Calculated properties

crystal  space group  system  theory  remark  net spin magnetic moment per cell [μB]  max. atomic spin moment m_s [μB]
PoSbBr  P3m1  Ta-on-Po substitution (TaPo), 1 in 9  optB88-vdW  doubtful: the moment doesn't fit the electron count, so bands are partly filled on this k-mesh  0.748  0.325
CrN2  P-6m2  neutral N interstitial, 36-atom cell  RS-DDH  -  1  0.561
Cs2Al2P2O9  P-1  neutral Al-site vacancy (VAl), 45-atom cell  PBEsol  -  3  0.705
MoIn2SbO8  Cmmm  neutral O-site vacancy (VO) (next to 1 In, 1 Mo and 1 Sb), 24-atom cell  PBEsol  not the ground state  0.000  0.000